crystal & case & functional & remark & segregation energy from a substitutional site in bulk IrAl (negative if bound) [eV] \\
\hline
Ti on the Al site at the coincidence interface between IrAl(110) and O-terminated α-quartz SiO$_{2}$(0001) & substituting at the most open Al lattice site, areal density one solute per 1.27 nm², 10:6 cell matching, rotation angle 0°, SiO$_{2}$ in-plane strains of 1.4% and -0.6% & DFT (r2SCAN) & not checked against measurements; an idealized interface, with no sites tried inside the SiO2; the partner has distorted; the host has moments that may be an artifact & -0.12 \\